Mg$_5$CdSe$_6$ (space group P31m) was studied in HSE06 hybrid DFT (remark: doubtful: it includes the strain energy of another functional's geometry), where its formation energy referenced to the P63mc phases of CdSe and MgSe equals 0.819 meV per atom.
Ga$_2$Al$_2$Te$_3$S$_3$ (space group Cm) was studied in rVV10 (remark: without LO-TO splitting), where its highest optical phonon frequency at Γ equals 347 1/cm.
Within HSE06 hybrid DFT, CaZnBi (space group I4/mmm) is found to have a bulk modulus K of 42 GPa.
Within HISS, Pt$_2$CoAl$_3$ (space group P4/mmm) (uniaxially strained by +0.75% along [110]) is found to have a lowest q = 0 optical phonon frequency ν$_{opt}$ (minus sign if imaginary) of 52.23 1/cm.
Sr$_4$ZrPb$_3$O$_{12}$ (space group P$\bar{1}$) ((010) in-plane biaxial strain of -0.8%) was studied in HISS, where its calculated bandgap energy equals 2.85 eV.
Within AM05, BaLa3Pd (space group Pm-3m) (on the lattice of BaSr3Pd) is found to have a N(E) within ~0.2 eV of E$_F$ of 2.280 states/eV per atom.
Within r2SCAN meta-GGA, In$_3$Al$_2$PSb$_4$ (space group R3m) ((0001) in-plane biaxial strain of +1%) is found to have a lattice parameter a of 4.483 Å, a lattice parameter c of 53.97 Å, a theoretical density of 4.861 g/cc, an average nearest-neighbor distance ⟨d$_{NN}$⟩ of 2.655 Å, a shortest P–neighbor distance in the first coordination shell of 2.365 Å and a d$_{max}$ from P to its first coordination shell of 2.688 Å.
Within HSE06 hybrid DFT, BaAu$_2$GaGe (space group I$\bar{4}$m2) ((110) in-plane biaxial strain of -1.5%) is found to have a lowest q = 0 optical phonon frequency ν$_{opt}$ (minus sign if imaginary) of 54.29 1/cm.
Ba2GaO3Cl (space group P4/nmm) was studied in r2SCAN+D3(BJ), where its lowest q = 0 optical phonon frequency ν$_{opt}$ (minus sign if imaginary) equals 42.12 1/cm, its average electronic part of the relative permittivity equals 3.911, its orientationally averaged refractive index in the long-wavelength limit equals 1.978 and its signed birefringence (n$_ε$ − n$_ω$) equals -0.067.
Within r2SCAN+D3(BJ)-ATM, BaMgAl3 (space group F222) is found to have a N(E) within ~0.4 eV of E$_F$ of 0.344 states/eV per atom.
Mo$_2$P$_3$ (space group P$\bar{6}$m2) ((0001) in-plane biaxial strain of +0.75%) was studied in DFT-LDA, where its N(E) within ~0.2 eV of E$_F$ equals 0.219 states/eV per atom, its strain energy equals 1.344 meV per atom and its average in-plane stress (tensile positive) equals 2.007 GPa.
ScGa$_2$Al$_2$N$_5$ (space group R3m) was studied in SevenNet-l3i5 (machine-learned potential), where its lowest q = 0 optical phonon frequency ν$_{opt}$ (minus sign if imaginary) equals 64.52 1/cm.
TaRuRhAl (space group I$\bar{4}$m2) was studied in DFT (PBEsol), where its lowest q = 0 optical phonon frequency ν$_{opt}$ (minus sign if imaginary) equals 146.0 1/cm.
Within r2SCAN meta-GGA, MnAg$_2$AuS$_4$ (space group I$\bar{4}$2m) ((001) in-plane biaxial strain of +0.5%) is found to have a lowest q = 0 optical phonon frequency ν$_{opt}$ (minus sign if imaginary) of -43.19 1/cm.
Na$_2$SnO$_3$ (space group C2/c) was studied in mBJ, where its calculated bandgap energy equals 4.44 eV.
Within MACE-MPA-0 (machine-learned potential), WRh$_2$Cu (space group I4/mmm) (remark: without LO-TO splitting) is found to have a highest optical phonon frequency at Γ of 214 1/cm.